Computed values

Ru2CaBGe2 (P4/mmm, tetragonal) by r²SCAN → ρλ product along [001] 16.80 10⁻¹⁶ Ω m²
In2ZnS2TeSe (P1, triclinic) by SCAN+rVV10 → mean atomic volume 27 Å³/atom
Zn2AgCuRb2Se4 (C2/m, monoclinic), -2.4% strain applied along the [100] axis by PBEsol (remark: without LO-TO splitting) → maximum zone-center phonon frequency (no LO-TO splitting) 315 cm^-1
Al3InAsSb3 (Cm, monoclinic) by TASK → computed E_gap 1.4 eV
Cd2BeTe3 (P3m1, trigonal), -1.2% (0001) biaxial strain by PBEsol+D3(BJ) → mean atomic volume 28 Å³/atom
Ca3AsBr3 (Pm-3m) by LDA (remark: without LO-TO splitting) → maximum zone-center phonon frequency (no LO-TO splitting) 215 cm^-1
AlB5Sb5As (Pm, monoclinic) by PBEsol → mean atomic volume 19 Å³/atom
Cd3HgS2Te2 (P3m1, trigonal) by MACE-MPA-0 (machine-learned potential) → wavenumber of the lowest-lying optical phonon at the Brillouin zone centre (negative if imaginary) 22.91 cm^-1
RhAg2O2F (P-3m1, trigonal) by LDA (remark: doubtful: it includes the strain energy of another functional's geometry) → formation energy -0.8 eV per atom
AgLu3O6 (P2/m, monoclinic) by rMS-RPBEl → formation energy -2.5 eV per atom
Hf3Co2In3 (P-62m) by PBEsol → density of states N(E) averaged over approximately EF ± 0.2 eV 0.500 states/eV per atom, Hill-averaged shear modulus GH 66.85 GPa, VRH Young's modulus 172.1 GPa, C11 222.5 GPa, C12 94.18 GPa, C13 99.03 GPa
MgLa2Y (P4mm), +1.6% biaxial strain in the (001) plane by r²SCAN → wavenumber of the lowest-lying optical phonon at the Brillouin zone centre (negative if imaginary) 60.98 cm^-1
Ag4La (I4/mmm, tetragonal) by LDA → density of states N(E) averaged over approximately EF ± 0.2 eV 0.427 states/eV per atom
NaAg2Cl3 (Immm) by LDA → average electron effective mass 0.31 m_0
In2LiSbTe2 (I-4m2, tetragonal) by rev-vdW-DF2 (remark: doubtful: the gap is so narrow that the bands may be inverted) → reciprocal of the direction-averaged inverse hole effective mass 0.089 m_0
CuAgScSi (F-43m, cubic) by HSE06 → computed E_gap 0.0 eV
Heusler InPd2Zr by PBEsol → mean atomic volume 17 Å³/atom
SnSiS4 (I-4, tetragonal) by PBEsol (remark: doubtful) → lattice thermal conductivity parallel to c (300 K) 4.431 W/mK
Be4CsP3 (P4/mmm, tetragonal) by r²SCAN (remark: doubtful) → ε∞ (isotropic average) 7.345, static refractive index n(0) averaged over directions 2.710
GaV2Ta (P4/mmm, tetragonal) by PBEsol+DMFT → largest lasting magnetic moment of any d shell in the paramagnetic regime 0.262 μB, maximum short-time (τ = 0) d-shell moment 1.919 μB, effective mass enhancement 1.276
Rb2KNbO4 (I-42m) by r²SCAN → wavenumber of the lowest-lying optical phonon at the Brillouin zone centre (negative if imaginary) 55.48 cm^-1, ε∞ (isotropic average) 2.476, static refractive index n(0) averaged over directions 1.574, ne − no 0.025
Ga2La4SiGe5 (C2, monoclinic) by r²SCAN (remark: doubtful: the cell and its end members may not have kept one structure) → alloy formation enthalpy from the Imm2 parent compounds La2GaSi3 and La2GaGe3 -0.777 meV atom⁻¹
LaAuGa2 (R-3m), +1.5% biaxial strain in the (0001) plane by r²SCAN → mean atomic volume 23 Å³/atom
Ta2Rh (I4/mcm) by r²SCAN → density of states N(E) averaged over approximately EF ± 0.2 eV 0.712 states/eV per atom, Drude plasma energy ħω_p averaged over directions 3.260 eV, ωp (basal plane) 3.107 eV, free-carrier plasma energy in the c direction 3.546 eV, mean ρ0 × λ over crystal directions 14.72 10⁻¹⁶ Ω m², basal-plane ρλ 15.74 10⁻¹⁶ Ω m²